Calculated properties

r2SCAN ΔSCF on r2SCAN+rVV10 geometries predicts that a Ga atom (in C4H10Ga; bonded to 2 C, and to 3 Al of the surface) of reacted GaEt3 (split into C4H10Ga (on Al) and C2H5 (on Al)) on bare Al(111) (coverage 0.91 per nm²) (remark: its lab check passed, but had no case like this; its calibration, in a metal, may not carry over; other products may be lower) has a BE(Ga 2p3/2) relative to the Fermi edge with single-line experimental calibration of 1116.10 eV.